r²SCAN+rVV10 gives Ba2MnGaTe5 (Cmc21) a minimum gallium–tellurium bond distance d_min of 2.58 Å, a minimum manganese–tellurium bond distance d_min of 2.72 Å and a minimum barium–tellurium bond distance d_min of 3.40 Å.